Simulation summary

Zn-site-doped InGaZnO₄ (R3m, W/(W + Zn) = 6.25 at.%, N_W = 7.7×10²⁰ cm⁻³), Ga and Zn separated into different layers, periodic neutral dopants, undoped r2SCAN lattice parameters, site sym. 3m, w/o SOC / LAK on r²SCAN geometries (remark: not checked against measurements) / magnetic moment per dopant 2.04 μB / magnetic moment on W 1.54 μB / magnetic moment on W's neighbors 0.12 μB
Si3Ge (P-4m2) with N on 2.08% of the Ge sites (2.5×10²⁰ cm⁻³), ordered alloy, periodic array of neutral dopants, at the undoped r2SCAN lattice, site symmetry m, no spin-orbit coupling / TASK on r²SCAN geometries (remark: not checked against measurements; another form is close in energy, and other methods may prefer it) / magnetic moment per dopant 1 μB / magnetic moment on N 0.05 μB / magnetic moment on N's neighbors 0.28 μB
MgZnO2 (Pmc21) with Nb on 3.12% of the Mg sites (6.6×10²⁰ cm⁻³), ordered alloy, periodic array of neutral dopants, at the undoped r2SCAN lattice, no spin-orbit coupling / DFT (r2SCAN) (remark: not checked against measurements) / magnetic moment per dopant 2.01 μB / magnetic moment on Nb 1.48 μB / magnetic moment on Nb's neighbors 0.11 μB
orthorhombic Pmc2₁ MgZnO₂ with W at 2.6×10²¹ cm⁻³ on 12.5% of Zn sites, chemically ordered alloy, supercell of neutral dopants, lattice constants from undoped r2SCAN, m dopant site, SOC not included / DFT (r2SCAN) (remark: not checked against measurements; the host is distorted throughout the cell; another form is close in energy, and other methods may prefer it) / magnetic moment per dopant 2 μB / magnetic moment on W 1.45 μB / magnetic moment on W's neighbors 0.13 μB
S-substituted AlN (P63mc, N-site dopant fraction 2.78%, dopant concentration 1.3×10²¹ cm⁻³), periodic neutral doping, host r2SCAN lattice, single mirror plane at the site, without spin-orbit coupling / HSE06 on r²SCAN geometries (remark: not checked against measurements) / magnetic moment per dopant 1 μB / magnetic moment on S 0.00 μB / magnetic moment on S's neighbors 0.11 μB
diamond (space group Fd-3m) doped with 1.56 at.% substitutional aluminum on carbon sites (2.8×10²¹ atoms/cm³), periodic charge-neutral doping, pristine r2SCAN lattice constants, SOC not included / LAK on r²SCAN geometries (remark: not checked against measurements; its carriers are neither clearly free nor bound) / magnetic moment per dopant 0.28 μB / magnetic moment on Al 0.03 μB / magnetic moment on Al's neighbors 0.09 μB
F-43m GaAs with [Zr_Ga] = 1.4×10²¹ cm⁻³ (6.25% of Ga sites), periodic charge-neutral doping, pristine r2SCAN lattice constants, SOC not included / DFT (r2SCAN) (remark: not checked against measurements) / magnetic moment per dopant 1 μB / magnetic moment on Zr 0.50 μB / magnetic moment on Zr's neighbors -0.04 μB
F-43m AlSb with [S_Sb] = 1.1×10²¹ cm⁻³ (6.25% of Sb sites), periodic doping, neutral charge state, lattice vectors held at pristine r2SCAN+rVV10 values, SOC off / LAK on r²SCAN geometries (remark: not checked against measurements; its carriers are neither clearly free nor bound) / magnetic moment per dopant 0.32 μB / magnetic moment on S 0.01 μB / magnetic moment on S's neighbors 0.06 μB
3C-SiC:Cd (F-43m, [Cd] = 1.5×10²¹ cm⁻³, 3.12% of C sites), periodic charge-neutral doping, pristine r2SCAN lattice constants, SOC not included / HSE06 on r²SCAN geometries (remark: not checked against measurements) / magnetic moment per dopant 2 μB / magnetic moment on Cd 0.44 μB / magnetic moment on Cd's neighbors 0.46 μB
4H-SiC (P63mc) with Cd on 2.78% of the Si sites (1.3×10²¹ cm⁻³), periodic array of neutral dopants, site beside 4 C (hexagonal), at the undoped r2SCAN lattice, site symmetry 3m, no spin-orbit coupling / DFT (r2SCAN) (remark: not checked against measurements; another form is close in energy, and other methods may prefer it) / magnetic moment per dopant 1.98 μB / magnetic moment on Cd 0.20 μB / magnetic moment on Cd's neighbors 0.70 μB
monoclinic β-Ga₂O₃ (C2/m) with 8.33% of the Ga atoms replaced by Re (3.2×10²¹ cm⁻³), ordered neutral dopants, site CN = 6 (O neighbors), undoped-host lattice (r2SCAN), w/o SOC / DFT (r2SCAN) (remark: not checked against measurements; dopant states pin the Fermi level, so the carrier count is an estimate) / magnetic moment per dopant 2.13 μB / magnetic moment on Re 1.74 μB / magnetic moment on Re's neighbors 0.15 μB
α-Ga₂O₃ (R-3c) doped with Nb on 6.25% of the Ga sites (2.6×10²¹ cm⁻³), periodic charge-neutral doping, pristine r2SCAN lattice constants, SOC not included / TASK on r²SCAN geometries (remark: not checked against measurements) / magnetic moment per dopant 2 μB / magnetic moment on Nb 1.59 μB / magnetic moment on Nb's neighbors -0.04 μB
3C-SiC:Mg (F-43m, [Mg] = 3.0×10²¹ cm⁻³, 6.25% of Si sites), periodic charge-neutral doping, pristine r2SCAN lattice constants, SOC not included / HSE06 on r²SCAN geometries (remark: not checked against measurements; unreliable, as the coarse k-mesh may polarize the carriers falsely; its carriers are neither clearly free nor bound) / magnetic moment per dopant 2 μB / magnetic moment on Mg 0.06 μB / magnetic moment on Mg's neighbors 0.76 μB